Simulation summary

gadolinium orthogallate (GdGaO3) (No. 161) / MACE-MPA-0 (machine-learned potential) (remark: doubtful: the cell and its end members may not have kept one structure) / energy of mixing from Ga2O3 and Gd2O3 in the R-3c structure 13.98 meV/atom